- HCOOH on the (10-15) surface of ruthenium precovered with 8.9 oxygen atoms per nm², 1.35 nm² cell: RPBE//rev-vdW-DF2 (remark: the same calculation in rev-vdW-DF2 missed its lab check on clean surfaces; an adsorbed state may be short-lived; the search may have missed a lower arrangement of the layer) change in adsorption energy from the clean surface (positive if weaker) 0.27 eV
- RhCl(CO)<sub>2</sub> adsorbed on CO-precovered Rh(211) with 7.5 CO per nm², 1.07 nm² cell: optB88-vdW//rev-vdW-DF2 (remark: the same calculation in rev-vdW-DF2 missed its lab check on clean surfaces; an adsorbed state may be short-lived; it may split as it lands) change in adsorption energy from the clean surface (positive if weaker) 0.97 eV